{"formula": "the gas-phase protolysis SiH3N(CH3)2 + HCOOH → SiH3OCHO + HN(CH3)2", "xc": "r2SCAN-D4//ωB97X-D3(BJ)", "remark": "the same calculation in ωB97M-V missed its lab check on activation energies; the saddle lies below the separated products", "ΔH‡ (298 K, singlet path, vs. separated reactants) [kJ mol⁻¹]": -41.3}
{"formula": "abstraction GeCl4(g) + SiH3(g) → GeCl3(g) + SiH3Cl(g)", "xc": "ωB97M-V//ωB97X-D3(BJ)", "remark": "this method missed its lab check on activation energies", "enthalpy barrier at 298 K with respect to the free reactants on the doublet potential energy surface [kJ mol⁻¹]": 25.1}